Computed values

AgBaN in C2/m | r2SCAN+rVV10 | smallest nitrogen–nitrogen separation d_min 1.25 Å | smallest silver–silver separation d_min 2.65 Å | shortest Ba–N distance 2.67 Å